DFT results

[rev-vdW-DF2] HCOO on Rh(211): shortest bond from adsorbate O to surface Rh = 2.07 Å, O-C bond length within the adsorbate = 1.27 Å, C-H bond length within the adsorbate = 1.11 Å
[ωB97M(2)//PBE0-D3(BJ)] gas-phase reaction MoI4 + H2 → MoHI3 + HI (remark: not checked against measurements; oxidative addition wasn't searched): activation enthalpy at 298 K (one step, from separated reactants) = 136.1 kJ/mol
[optB88-vdW//r²SCAN+rVV10] bare tungsten(110), reaction Si(nBu)(OH)3 → Si(nBu)(OH)2* + OH* (Si(nBu)(OH)3 = butyltrihydroxysilane), 1.13 nm² supercell (remark: r2SCAN+rVV10 missed its lab check on barriers; the adsorbed molecule has a nearly broken bond): activation barrier (from the adsorbed state) = 0.17 eV
[r²SCAN+rVV10] bare, unpassivated (0001) surface of the α polymorph of Al2O3, surface O atom (bonded to 2 Al, and to Si of the adsorbate; 0.4 Å above the adsorbate-free surface's top heavy atom) beside reacted SiMe3(OMe) (split into C3H9OSi (on Al and O) and CH3 (on Al)), adsorbed at a surface density of 0.73 × 10¹⁴ per cm² (remark: other products may be lower): shortest bond length O-Al = 1.94 Å, longest bond length O-Al = 2.02 Å, bond length O-Si (to the adsorbate) = 1.67 Å
[r2SCAN] amorphous indium zinc oxide with an atomic In:Zn ratio of 1:3, O atom (bonded to 1 In and 3 Zn; to 1 In and 4 Zn without the defect; 2.80 Å from the defect) at an O vacancy holding one H (charge +1; as H on metal; the missing O was bonded to 2 In and 2 Zn; nearest metals Zn at 1.8 Å, In at 2.2 Å, In at 2.4 Å, Zn at 2.6 Å and Zn at 3.0 Å) (remark: not checked against measurements; a learned potential made the glass; without the cell's charged background, about 0.2 eV higher per unit of positive charge; with the core hole its sign may differ): initial-state O 1s binding-energy shift (relative to its element's mean in the defect-free film) = -0.01 eV, initial-state O 1s binding-energy shift (relative to the same atom without the defect) = 0.12 eV
[PBE0-D3(BJ)//ωB97X-D3(BJ)] gas-phase dissociative electron attachment e⁻ + AlMe(SMe) → Al(SMe) + CH3⁻ (remark: not checked against measurements): thermochemical threshold energy at 0 K = 1.90 eV
[r²SCAN+rVV10] Ga in place of Al at the 180° domain wall on (10-10) in wurtzite AlN, the zigzag inversion boundary IDB*, charge 0, one defect per 93 Å² of wall: shortest bond of Ga (at its best place at the wall) = 1.93 Å, Bader charge of Ga (at its best place at the wall) = 1.66 e, shortest bond of Ga (in its preferred domain) = 1.94 Å, Bader charge of Ga (in its preferred domain) = 1.66 e
[CCSD(T)//ωB97X-D3(BJ)] polar dissociation of an isolated ZrCl(OH) molecule to ZrCl⁺ and OH⁻ by electron impact (remark: not checked against measurements; a ground state's spin is unsure): thermochemical threshold energy at 0 K = 10.54 eV
[DD-PBE0 on HSE06 geometries] m-HfO2, aluminum incorporated on the hafnium sublattice paired with the oxygen vacancy, charge 0, spin 1/2, on the O site with 3 Hf at a mean 2.08 Å, about C1 symmetry, nucleus: O with 3 Hf at 2.05 to 2.13 Å, 4.51 Å from the atom with the most spin: isotropic ¹⁷O hyperfine coupling a = -12.4 MHz, axial ¹⁷O hyperfine coupling b (A∥ = a + 2b) = -4.17 MHz, quadrupole coupling eQVzz/h of ¹⁷O = 1.91 MHz, net spin on the atom (in its Voronoi cell) = 0.055 electrons
[optB88-vdW//rev-vdW-DF2] Mo((CH3)3CN)2(N(CH3)2)2 adsorbed on Mo(111) (remark: the same calculation in rev-vdW-DF2 missed its lab check on binding energies; some starts fell apart, so it may be short-lived): harmonic free energy of adsorption at 10 Pa (200 °C) = -2.78 eV, harmonic free energy of adsorption at 10 Pa (300 °C) = -2.36 eV, harmonic free energy of adsorption at 10 Pa (400 °C) = -1.95 eV
[r²SCAN+rVV10//rev-vdW-DF2] CH3CH(CH3)CH(CH3)CH3 adsorbed on Ru(0001) (remark: the same calculation in rev-vdW-DF2 missed its lab check on binding energies): harmonic free energy of adsorption at 10 Pa (200 °C) = 0.24 eV, harmonic free energy of adsorption at 10 Pa (300 °C) = 0.48 eV, harmonic free energy of adsorption at 10 Pa (400 °C) = 0.72 eV
[HSE06] fluorine interstitial defect in a-Ga-Zn-O, Ga/Zn = 1/5, fluoride site at q = -1, bond lengths F–Ga 1.89 Å and F–Zn 2.01 Å, E_F at the CBM, referenced to ½F2 (remark: a learned potential made the glass; not checked against measurements; one site in one model): formation energy (charge -1) = -3.57 eV